First-principles data

Q: What does r2SCAN give for tetragonal LaMgPdGe₂ (I4̄m2)?
A: The unscreened free-carrier plasma energy ħω_p is 3.86 eV, the lowest of the three principal unscreened plasma energies is 3.48 eV, the lowest-energy plasmon is 14.63 eV, the onset of interband transitions is 0.35 eV, the absorptance averaged over the solar spectrum in the opaque limit is 49 % and the VLT (10 nm film) is 28 %.

Task: estimate the r2SCAN result for cubic ScHfW₄ (F4̄3m).
Answer: unscreened free-carrier plasma energy ħω_p 4.18 eV, lowest-energy plasmon 20.18 eV, absorptance averaged over the solar spectrum in the opaque limit 39 %, VLT (10 nm film) 12 % and mean imaginary part of the interband dielectric function from 800 to 2500 nm 44

Task: estimate the r2SCAN result for Hf3Pt2CuZn3 (P-62m).
Answer: unscreened free-carrier plasma energy ħω_p 3.72 eV, lowest of the three principal unscreened plasma energies 2.27 eV, lowest-energy plasmon 14.47 eV, plasmonic figure of merit −ε′/ε″ at 633 nm 0.04, absorptance averaged over the solar spectrum in the opaque limit 42 % and VLT (10 nm film) 20 %

Task: estimate the r2SCAN+rVV10 result for KSn2I6 (C2/m).
Answer: unscreened free-carrier plasma energy ħω_p 2.57 eV, lowest of the three principal unscreened plasma energies 0.14 eV, lowest-energy plasmon 2.16 eV, onset of interband transitions 1.44 eV, energy width of the transparent range above the plasmon 0.00 eV and absorptance averaged over the solar spectrum in the opaque limit 72 %

Task: estimate the r2SCAN result for SrCaLa2 (R3m).
Answer: unscreened free-carrier plasma energy ħω_p 1.61 eV, lowest-energy plasmon 8.93 eV, plasmonic figure of merit −ε′/ε″ at 633 nm 0.46, absorptance averaged over the solar spectrum in the opaque limit 40 %, VLT (10 nm film) 33 % and width of the photon-energy range with hyperbolic dispersion 0.00 eV

Task: estimate the r2SCAN result for tetragonal ThB₄ (thorium tetraboride) (P4/mbm).
Answer: unscreened free-carrier plasma energy ħω_p 4.90 eV, lowest of the three principal unscreened plasma energies 4.10 eV, lowest-energy plasmon 17.77 eV, plasmonic figure of merit −ε′/ε″ at 633 nm 0.05, absorptance averaged over the solar spectrum in the opaque limit 47 % and VLT (10 nm film) 38 %

Q: What does r2SCAN give for orthorhombic CuAu₆Al₂ (Fmmm)?
A: The unscreened free-carrier plasma energy ħω_p is 7.87 eV, the lowest of the three principal unscreened plasma energies is 7.76 eV, the plasmonic figure of merit −ε′/ε″ at 633 nm is 1.5, the absorptance averaged over the solar spectrum in the opaque limit is 22 %, the VLT (10 nm film) is 35 % and the width of the photon-energy range with hyperbolic dispersion is 0.00 eV.

Task: estimate the r2SCAN result for monoclinic Sc₂W₂C₃ (C2/m).
Answer: unscreened free-carrier plasma energy ħω_p 2.81 eV, lowest of the three principal unscreened plasma energies 2.42 eV, lowest-energy plasmon 20.25 eV, absorptance averaged over the solar spectrum in the opaque limit 50 %, VLT (10 nm film) 26 % and width of the photon-energy range with hyperbolic dispersion 0.00 eV

Task: estimate the r2SCAN result for HfZrO (P3m1).
Answer: unscreened free-carrier plasma energy ħω_p 4.23 eV, lowest of the three principal unscreened plasma energies 3.53 eV, lowest-energy plasmon 7.66 eV, absorptance averaged over the solar spectrum in the opaque limit 49 %, VLT (10 nm film) 28 % and width of the photon-energy range with hyperbolic dispersion 0.00 eV

Task: estimate the r2SCAN result for rhombohedral Ga₃Sn₂ (R3̄m).
Answer: unscreened free-carrier plasma energy ħω_p 9.93 eV, lowest-energy plasmon 13.65 eV, plasmonic figure of merit −ε′/ε″ at 633 nm 2.3, absorptance averaged over the solar spectrum in the opaque limit 11 %, VLT (10 nm film) 12 % and width of the photon-energy range with hyperbolic dispersion 0.00 eV

Task: estimate the r2SCAN result for monoclinic BaNi₂Ge₂ (C2/m).
Answer: unscreened free-carrier plasma energy ħω_p 3.19 eV, lowest of the three principal unscreened plasma energies 2.96 eV, lowest-energy plasmon 12.17 eV, plasmonic figure of merit −ε′/ε″ at 633 nm 0.22, absorptance averaged over the solar spectrum in the opaque limit 50 % and VLT (10 nm film) 38 %

Task: estimate the r2SCAN+rVV10 result for monoclinic La₆Se₅ (C2/m).
Answer: unscreened free-carrier plasma energy ħω_p 2.68 eV, lowest of the three principal unscreened plasma energies 2.26 eV, lowest-energy plasmon 11.57 eV, plasmonic figure of merit −ε′/ε″ at 633 nm 0.47, absorptance averaged over the solar spectrum in the opaque limit 47 % and VLT (10 nm film) 62 %

Q: What does r2SCAN+rVV10 give for rhombohedral BaCaPtAl (R3m)?
A: The unscreened free-carrier plasma energy ħω_p is 3.20 eV, the lowest of the three principal unscreened plasma energies is 1.87 eV, the lowest-energy plasmon is 6.76 eV, the plasmonic figure of merit −ε′/ε″ at 633 nm is 0.95, the absorptance averaged over the solar spectrum in the opaque limit is 39 % and the VLT (10 nm film) is 46 %.

Q: What does r2SCAN give for Y3Zn2Ga9 (Immm)?
A: The unscreened free-carrier plasma energy ħω_p is 4.42 eV, the lowest of the three principal unscreened plasma energies is 4.17 eV, the lowest-energy plasmon is 14.21 eV, the plasmonic figure of merit −ε′/ε″ at 633 nm is 0.13, the absorptance averaged over the solar spectrum in the opaque limit is 34 % and the VLT (10 nm film) is 15 %.

Task: estimate the r2SCAN result for orthorhombic Ag₆Zn₅Al (Cmmm).
Answer: unscreened free-carrier plasma energy ħω_p 8.59 eV, lowest of the three principal unscreened plasma energies 8.37 eV, lowest-energy plasmon 10.99 eV, plasmonic figure of merit −ε′/ε″ at 633 nm 0.54, absorptance averaged over the solar spectrum in the opaque limit 21 % and VLT (10 nm film) 29 %

Q: What does r2SCAN give for trigonal Ba₃AlSb₂O₉ (P3̄m1)?
A: The unscreened free-carrier plasma energy ħω_p is 2.58 eV, the lowest of the three principal unscreened plasma energies is 1.19 eV, the lowest-energy plasmon is 1.43 eV, the onset of interband transitions is 4.48 eV, the energy width of the transparent range above the plasmon is 3.04 eV and the absorptance averaged over the solar spectrum in the opaque limit is 73 %.

Task: estimate the r2SCAN+rVV10 result for monoclinic In₅Te₆ (C2/m).
Answer: unscreened free-carrier plasma energy ħω_p 4.07 eV, lowest of the three principal unscreened plasma energies 3.89 eV, lowest-energy plasmon 14.45 eV, absorptance averaged over the solar spectrum in the opaque limit 52 %, VLT (10 nm film) 29 % and width of the photon-energy range with hyperbolic dispersion 0.00 eV

Q: What does r2SCAN give for tetragonal Li₃AuGa₂ (I4₁/amd)?
A: The unscreened free-carrier plasma energy ħω_p is 6.48 eV, the lowest of the three principal unscreened plasma energies is 5.65 eV, the lowest-energy plasmon is 13.51 eV, the plasmonic figure of merit −ε′/ε″ at 633 nm is 1.5, the absorptance averaged over the solar spectrum in the opaque limit is 26 % and the VLT (10 nm film) is 51 %.

Task: estimate the r2SCAN result for Sr2Pt3Zn4In (P-4m2).
Answer: unscreened free-carrier plasma energy ħω_p 4.57 eV, lowest of the three principal unscreened plasma energies 3.38 eV, lowest-energy plasmon 11.38 eV, plasmonic figure of merit −ε′/ε″ at 633 nm 0.52, absorptance averaged over the solar spectrum in the opaque limit 33 % and VLT (10 nm film) 31 %

Task: estimate the r2SCAN+rVV10 result for rhombohedral SrYSe₂ (R3̄m).
Answer: unscreened free-carrier plasma energy ħω_p 4.31 eV, lowest of the three principal unscreened plasma energies 3.67 eV, lowest-energy plasmon 1.97 eV, energy width of the transparent range above the plasmon 1.57 eV, plasmonic figure of merit −ε′/ε″ at 633 nm 0.06 and absorptance averaged over the solar spectrum in the opaque limit 54 %

Task: estimate the r2SCAN result for YPt4Ge12 (Im-3).
Answer: unscreened free-carrier plasma energy ħω_p 3.62 eV, lowest-energy plasmon 17.36 eV, absorptance averaged over the solar spectrum in the opaque limit 39 %, VLT (10 nm film) 25 % and mean imaginary part of the interband dielectric function from 800 to 2500 nm 51

Q: What does r2SCAN give for monoclinic Pd₂AgGa₈ (C2/m)?
A: The unscreened free-carrier plasma energy ħω_p is 5.13 eV, the lowest of the three principal unscreened plasma energies is 3.95 eV, the lowest-energy plasmon is 13.54 eV, the plasmonic figure of merit −ε′/ε″ at 633 nm is 0.53, the absorptance averaged over the solar spectrum in the opaque limit is 26 % and the VLT (10 nm film) is 13 %.

Task: estimate the r2SCAN result for TiTa4Mo (C2/m).
Answer: unscreened free-carrier plasma energy ħω_p 6.05 eV, lowest of the three principal unscreened plasma energies 5.27 eV, lowest-energy plasmon 21.37 eV, plasmonic figure of merit −ε′/ε″ at 633 nm 0.21, absorptance averaged over the solar spectrum in the opaque limit 36 % and VLT (10 nm film) 30 %

Task: estimate the r2SCAN result for orthorhombic RhCuGa₂ (Cmme).
Answer: unscreened free-carrier plasma energy ħω_p 2.28 eV, lowest of the three principal unscreened plasma energies 2.11 eV, lowest-energy plasmon 16.27 eV, onset of interband transitions 0.34 eV, absorptance averaged over the solar spectrum in the opaque limit 45 % and VLT (10 nm film) 18 %